Simulation summary

HISS gives H_i near the SiO2/Si0.75Ge0.25(110) interface, Si0.75Ge0.25 strained to Si (distance to interface 1 = 1.3 Å, in a-SiO2, CN(O) = 1 at q = +1, CN(Si) = 1 at q = -1) (remark: one site in one model; shallow levels aren't counted; its rebonding leaves an atom further out short of a bond) an energetically favoured charge state with EF at the top of the Si0.75Ge0.25 valence band of 1 e and a stable defect charge state at EF = EC of Si0.75Ge0.25 of -1 e.